First-principles data

Eu1 Ni1 Si2(001) surface (space group Cmcm), outermost layer Eu1 Ni1 Si2, subsurface Eu1 Ni1 Si2; DFT-r2SCAN; scalar surface stress ½ Tr f (positive if tensile): 2.1 N/m
C2 Hf1 Ti2(01-12) surface (space group R-3m), outermost layer Ti, subsurface C; DFT-r2SCAN; scalar surface stress ½ Tr f (positive if tensile): 1.8 N/m
Cr1 P1 Ta1(100) surface (space group Pnma), outermost layer P, subsurface Cr; DFT-r2SCAN; scalar surface stress ½ Tr f (positive if tensile): 3.1 N/m
Ca1 F11 Pd2(112) surface (space group I4/mcm), outermost layer F, subsurface 2 F, 2 F and Pd; DFT-r2SCAN (remark: The work function lies outside the usual range, so it may be wrong); scalar surface stress ½ Tr f (positive if tensile): 1.1 N/m